Calculated properties

HfTe₄Cl₆ (#2) / r2SCAN+rVV10 / elastic constant (C44) 11.5 GPa / elastic constant (C55) 13.1 GPa / elastic constant (C66) 7.0 GPa / elastic constant (C14) -1.1 GPa / elastic constant (C15) 5.9 GPa / elastic constant (C16) -1.2 GPa
Y₃CuAl₅ (#189) / r²SCAN / elastic constant (C11) 142 GPa / elastic constant (C12) 48.8 GPa / elastic constant (C13) 56.8 GPa / elastic constant (C33) 137 GPa / elastic constant (C44) 87.6 GPa